Formula, Symmetry, System, Functional, Result, measured
Rb2CuAlCl6, No. 5, -, DFT-PBE, crystallographic density D_x 2.13 g/cm3; energy relative to the most stable decomposition products 0 meV/atom; energy of cohesion 3.30 eV per atom, -
NaV2O5, Cmcm, -, r²SCAN+U, crystallographic density D_x 3.04 g/cm3; energy relative to the most stable decomposition products 40 meV/atom, "NaV2O5 (α', Pmn21): density 3.47 g/cm³ (X-ray density from lattice constants)"
ZrRu2Zn, No. 225, -, DFT (r2SCAN), crystallographic density D_x 9.75 g/cm3; energy relative to the most stable decomposition products 102 meV/atom; energy of cohesion 5.25 eV per atom; Fermi-level density of states 1.27 per eV per atom, -
TiBr3, R-3c, -, r²SCAN+rVV10, crystallographic density D_x 4.55 g/cm3; energy relative to the most stable decomposition products 85 meV/atom; energy of cohesion 3.70 eV per atom, TiBr3 (R-3): density 4.4 g/cm³; TiBr3 (phase not stated): cohesive energy 3.41 eV per atom (heats of formation)
Ni4BH3, C2/m, -, DFT (r2SCAN), crystallographic density D_x 7.47 g/cm3; energy of cohesion 4.00 eV per atom; Fermi-level density of states 0.291 per eV per atom, -
Li4MgP2, No. 25, -, DFT (r2SCAN), crystallographic density D_x 1.76 g/cm3; energy relative to the most stable decomposition products 46 meV/atom; energy of cohesion 2.91 eV per atom, -
KScCl3, No. 62, -, DFT (r2SCAN), crystallographic density D_x 2.45 g/cm3; energy of cohesion 3.94 eV per atom; Fermi-level density of states 0.084 per eV per atom, -
BeHF, Cmcm, -, r²SCAN+rVV10, crystallographic density D_x 1.55 g/cm3; energy relative to the most stable decomposition products 76 meV/atom; energy of cohesion 4.09 eV per atom, -
Zr3Ta2Si3, No. 193, -, DFT-PBE, crystallographic density D_x 8.33 g/cm3; energy of cohesion 6.85 eV per atom; Fermi-level density of states 0.60 per eV per atom, -
BiTeI, P3m1, -, r²SCAN+D4, crystallographic density D_x 6.57 g/cm3; energy relative to the most stable decomposition products -31 meV/atom, density 6.91 g/cm³
GeF4, No. 139, spin polarisation off, DFT (r2SCAN), crystallographic density D_x 4.19 g/cm3; energy of cohesion 3.99 eV per atom, GeF4 (phase not stated): density 3.148 g/cm³ (78 K)
Fe2(SO4)2(OH)·H2O, P1, -, r²SCAN+U, crystallographic density D_x 3.17 g/cm3; energy relative to the most stable decomposition products 10 meV/atom, -
BaSrTiO4, Cmcm, -, DFT (r2SCAN), crystallographic density D_x 4.60 g/cm3; energy relative to the most stable decomposition products 33 meV/atom; energy of cohesion 6.12 eV per atom, -
Li3YBi2, No. 122, -, DFT (r2SCAN), crystallographic density D_x 5.24 g/cm3; energy relative to the most stable decomposition products 100 meV/atom; energy of cohesion 2.95 eV per atom, -
LiMnF3, No. 161, -, DFT-PBE, crystallographic density D_x 3.42 g/cm3; energy relative to the most stable decomposition products 14 meV/atom; energy of cohesion 4.36 eV per atom, -
RbFeSiO4, No. 33, -, r²SCAN+U, crystallographic density D_x 3.43 g/cm3, -